First-principles data

According to LAK on r2SCAN geometries, a Ga atom (bonded to 4 O at 1.80 to 1.89 Å) (the higher in coupling of 2 such) in amorphous InGaZnO4 of low density (5.53 g/cm³) (defect-free, quenched sample 5) (remark: such values missed their lab check; a learned potential made the glass) has a ⁷¹Ga QCC (C_Q) of 24.6 MHz.